DFT results

1. orthorhombic SnO [Pmn21], (010) in-plane biaxial strain of -1%: r2SCAN+rVV10 me* 0.34 m_0
2. CuZnCr4O8 [F-43m]: r²SCAN maximum local spin moment 2.850 μ_B